First-principles data

crystal & symmetry & method & volume per atom [Å³/atom] \\
\hline
Y3BO6 & Pnma & DFT-r2SCAN & 13 \\
NbNi6Al & Fm-3m & DFT-r2SCAN & 12 \\